Calculated properties

crystal & space group & case & theory & remark & calculated band gap [eV] & expt. \\
\hline
Mg4InGaNb2N8 & Pm & - & DD-RSH-CAM & - & 4.50 & - \\
CdLi$_2$GeBr$_6$ & R3, rhombohedral & - & TASK & - & 3.45 & - \\
TiSiC$_2$ & R3m, rhombohedral & under an applied pressure of 12 GPa & HSEsol & - & 2.07 & - \\
gamma′-AlNi$_3$ & - & (110) plane strained biaxially by +3.6% & HSE06 & - & 0.00 & unstrained AlNi3 (Cu3Au type, Pm-3m): band gap 0 eV (a metal, no gap) \\
Ag4SiGeO6 & Cm & - & HSE06 & - & 1.15 & - \\
In2Al3As3Sb2 & Imm2 & - & DD-r2SCANH+SOC & - & 1.01 & - \\
CsRb2TaTe4 & I-42m & - & HSE06 & - & 2.05 & - \\
SnZr$_2$Se$_6$ & P$\bar{3}$m1, trigonal & - & mTASK & - & 1.23 & - \\
Ni4Ag & R-3m & on the lattice of Pd4Ag & HSE06 & - & 0.00 & - \\
Na4AuIBrCl & P2/m & +1.6% uniaxial strain along [001] & HSE06 & - & 2.83 & - \\
BeO & F-43m & - & DD-r2SCANH & - & 10.61 & BeO (P63mc): band gap 10.4 eV \\
La4Mg3Ga & R-3m & - & HSE06 & - & 0.00 & - \\
Re$_2$S$_2$TeSe & Imm2, orthorhombic & - & vdW-DF3-opt1 & - & 0.00 & - \\
Al$_2$IrCu$_3$Ta$_2$ & P4mm, tetragonal & in the unit cell of Ta$_2$Ru$_3$IrAl$_2$ & r²SCAN & - & 0.00 & - \\
Al$_6$CuSi$_2$ & P$\bar{6}$2m, hexagonal & - & rSCAN & - & 0.00 & - \\
SnCa$_2$GeS$_4$ & P2/m, monoclinic & in the unit cell of Ca$_2$SnGeSe$_4$ & GW (G₀W₀@HSE06) & - & 2.18 & - \\
CaSnSe2 & R-3m & - & HSE06 & - & 1.44 & - \\
HfZrPtSe6 & P3m1 & +0.5% biaxial strain in the (0001) plane & sX-LDA & doubtful: the gap is so narrow that the bands may be crossed or inverted & 0.10 & - \\
Al$_3$Pd & P2$_1$/m, monoclinic & - & r2SCAN+SOC & - & 0.00 & - \\
Li2CdI4 & Cmmm & - & DD-RSH-CAM & - & 4.15 & - \\
K$_2$GeBr$_4$ & C2/m, monoclinic & - & LDA & - & 2.23 & - \\
BiCaS$_2$Br & C2/m, monoclinic & (010) plane strained biaxially by +2% & RS-DDH+SOC & - & 2.62 & - \\
MoAs$_2$ & C2/m, monoclinic & in the unit cell of TaAs$_2$ & LDA & - & 0.00 & unstrained MoAs2 (C2/m): band gap 0 eV (a metal, no gap) \\
Cu2ZnGeS3Te & Cm & +1.5% shear strain between [001] and [010] & HISS+SOC & - & 1.73 & - \\
orthorhombic BaSi$_2$ & Pnma, orthorhombic & -3% uniaxial deformation along [010] & CAM-B3LYP & - & 4.20 & unstrained BaSi2 (orthorhombic, BaSi2 type, Pnma): band gap 1.3 eV (300 K, indirect; one of two listed values) \\
AuCa$_2$N & R3m, rhombohedral & - & HSE06 & - & 1.01 & - \\
BiBa$_2$K$_2$Sb & P$\bar{4}$m2, tetragonal & - & PBE0 & - & 2.07 & - \\
Pt$_5$Si & P$\bar{1}$, triclinic & - & HSE12s & - & 0.00 & - \\
monoclinic Ga$_2$O$_3$ & - & (001) plane strained biaxially by -1% & B3PW91 & - & 4.51 & unstrained Ga2O3 (C2/m): band gap 4.9 eV (bulk) \\
HfAu$_2$Cl$_2$Br$_4$ & C2/m, monoclinic & in the unit cell of Tl$_2$HfCl$_2$Br$_4$ & PBEsol & - & 0.97 & - \\
Zn$_3$CrZr$_2$ & R$\bar{3}$m, rhombohedral & - & OFR2 & - & 0.00 & - \\
Sb$_4$S$_2$Te$_3$Se & Pm, monoclinic & - & LDA & - & 0.26 & - \\